Computed values

DFT (r2SCAN) run on LiFeTi2O6 (lithium iron titanium oxide) (R3, #146) (remark: not the ground state) finished: total magnetic moment per atom = 0.50 μB/atom
RPA@r2SCAN run on HfAuAl intermetallic (F-43m, #216) finished: enthalpy of formation = -0.51 eV per atom